DFT results

We ran HSE06 on a neutral Pd vacancy (site 3 of 3) in Ca2Pd4Ge3Si (P-4m2) (30-atom cell) and found that its density of electronic states g(E) within roughly 0.4 eV on either side of the Fermi level is 0.368 states/eV per atom. We ran HSE06 on the (010) surface of Ti3Pt2NiSi3 (Imm2) (12.2 Å film) and found that its calculated band gap is 0.65 eV. We ran r²SCAN on a neutral Mo vacancy in V2Mo2Al3 (R-3m) (28-atom cell, from the pure elements) and found that its ΔEf is 2.05 eV. When a (001) film of CsAgCl2 (about 11 Å thick, with Au for the outermost Ag) is calculated with optB88-vdW, the ionization potential (IP) is 5.44 eV. When Br substituting for F (2-fold site) in FeAg3F7 (Cmmm) (7.14% Br) is calculated with r²SCAN (remark: not the ground state), the average distance from the dopant site to its 2 nearest neighbors is 2.647 Å and the relative change in mean atomic volume is 6.094 %. We ran r²SCAN on Zn substituting for Ni in Y2NiGe3 (P6/mmm) (1 in 4) and found that its density of electronic states g(E) within roughly 0.4 eV on either side of the Fermi level is 0.346 states/eV per atom. We ran PET-OMAD-S+D3(BJ) (machine-learned potential) on Al2Si2P3Br3 (P31m, No. 157) and found that its arithmetic mean of the Voigt and Reuss shear moduli is 25.34 GPa, its VRH Young's modulus is 58.09 GPa, its c11 is 99.32 GPa, its c12 is 29.59 GPa, its c13 is -1.77 GPa and its c33 is 37.21 GPa. When a neutral Ge vacancy in Rh2ZnGe (Fm-3m, No. 225) (32-site supercell) is calculated with PBEsol, the density of electronic states g(E) within roughly 0.4 eV on either side of the Fermi level is 0.263 states/eV per atom.